First-principles data

[PBEsol] trigonal LuO₃Y in P3m1, #156, +2.4% [0001] uniaxial strain, lateral dimensions fixed: lowest zone-center optical phonon frequency (negative if imaginary) = 116.9 cm-1, average ε∞ = 4.417, static refractive index n(0) averaged over directions = 2.102, extraordinary minus ordinary refractive index = -0.045
[PBEsol] monoclinic AlBN₂ in C2, #5: lowest zone-center optical phonon frequency (negative if imaginary) = 119.4 cm-1, average ε∞ = 5.016, static refractive index n(0) averaged over directions = 2.240
[PET-OMat-S (machine-learned potential)] HfZrSe4, sheet: lowest zone-center optical phonon frequency (negative if imaginary) = 49.64 cm-1
[PBEsol] trigonal ordered Hg₀.₅Zn₀.₅Se in P3m1, #156, under +4.5% shear between [112̄0] and [11̄00]: lowest zone-center optical phonon frequency (negative if imaginary) = 28.74 cm-1
[PBE] GST124, 2D sheet: lowest zone-center optical phonon frequency (negative if imaginary) = 32.23 cm-1
[PET-OMat-S (machine-learned potential)] hexagonal HfMoN₂ in P6̄m2, #187: lowest zone-center optical phonon frequency (negative if imaginary) = 83.01 cm-1
[rVV10] β-MgCl2 in P-3m1, +1% biaxial strain in the (0001) plane: lowest zone-center optical phonon frequency (negative if imaginary) = 153.0 cm-1
[PBE] tetragonal ordered Mg₀.₅Hg₀.₅S in P4̄m2, #115: lowest zone-center optical phonon frequency (negative if imaginary) = 53.89 cm-1
[PBEsol] nickeline (NiAs) in P63/mmc, at 5 GPa: lowest zone-center optical phonon frequency (negative if imaginary) = 137.1 cm-1
[PBEsol] cubic ordered In₀.₇₅Ga₀.₂₅P in P4̄3m, #215: lowest zone-center optical phonon frequency (negative if imaginary) = 66.09 cm-1
[SevenNet-l3i5 (machine-learned potential)] tetragonal AsBiNi₂Zn₂ in P4mm, #99 (remark: doubtful: it relaxed to a cell whose proportions differ from the given one's by over 8%): lowest zone-center optical phonon frequency (negative if imaginary) = 52.06 cm-1
[MACE-MPA-0 (machine-learned potential)] tetragonal O₆PbSr₂Zr in P4/mmm, #123: lowest zone-center optical phonon frequency (negative if imaginary) = -92.96 cm-1